When the platinum palladium bismuth antimonide Pt3PdBi7Sb in R3 is calculated with MACE-MPA-0 (machine-learned potential), the transverse speed of sound in a polycrystal is 1.464 km/s and the elastic Debye temperature is 165.2 K.
When Ba4Se3S in Pm-3m is calculated with PBEsol+D3, the transverse speed of sound in a polycrystal is 2.178 km/s and the elastic Debye temperature is 222.9 K.
We ran MACE-MPA-0 (machine-learned potential) on Al3AsP2O12 in C2 and found that its transverse speed of sound in a polycrystal is 3.345 km/s and its elastic Debye temperature is 447.7 K.
We ran MACE-MPA-0 (machine-learned potential) on LaNd3Zr4O14 in R-3m and found that its transverse speed of sound in a polycrystal is 3.735 km/s and its elastic Debye temperature is 509.6 K.
We ran GGA-PBE on Ta4Si3C in Pm-3m and found that its transverse speed of sound in a polycrystal is 2.866 km/s and its elastic Debye temperature is 380.6 K.
We ran PET-MAD-S 1.6 (machine-learned potential) on Ba2SrPt3Sb3 in R32 and found that its transverse speed of sound in a polycrystal is 1.626 km/s and its elastic Debye temperature is 177.1 K.
We ran Stillinger-Weber (force field) on ZnCd3SSeTe2 in Pmm2 and found that its transverse speed of sound in a polycrystal is 2.183 km/s and its elastic Debye temperature is 237.0 K.
When the magnesium cadmium zinc oxide Mg2CdZn3O6 in P31m is calculated with MACE-MPA-0 (machine-learned potential), the transverse speed of sound in a polycrystal is 2.674 km/s and the elastic Debye temperature is 381.5 K.
We ran MACE-MPA-0 (machine-learned potential) on the zinc hafnium tin oxide Zn4HfSnO8 in F-43m and found that its transverse speed of sound in a polycrystal is 2.673 km/s and its elastic Debye temperature is 390.4 K.
When Sb4SeSTe4 in Pm is calculated with PET-MAD-S 1.6 (machine-learned potential), the transverse speed of sound in a polycrystal is 1.443 km/s and the elastic Debye temperature is 149.8 K.
When Sc4Au4SnGe3 in P-43m is calculated with GGA-PBEsol, the transverse speed of sound in a polycrystal is 2.284 km/s and the elastic Debye temperature is 278.3 K.
When Ti3VMn4B4 in Amm2 is calculated with SevenNet-l3i5 (machine-learned potential), the transverse speed of sound in a polycrystal is 4.397 km/s and the elastic Debye temperature is 679.6 K.